Crystal	Symmetry	Method	Atomic volume [Å3/atom]
SrCaHgF6	Imm2	PBEsol	14
tetragonal Ba2Sr2Zn4Si3Ge	No. 107	PBEsol	24